## natroxalate (NaCO2)
WC results
effective mass of electrons: 3.01 mₑ

## Pb2SnTiO6 [P4mm]
GGA-PBE results
effective mass of electrons: 0.55 mₑ

## ZnCdSe$_{2}$ [P6$_{3}$mc], under biaxial strain of -1.5% in the (0001) plane
vdW-DF-C09 results
effective mass of electrons: 0.08 mₑ

## HfGeO$_{4}$ (hafnium germanate) [Cmmm], at the lattice parameters of HfSiO$_{4}$
LDA results
effective mass of electrons: 0.40 mₑ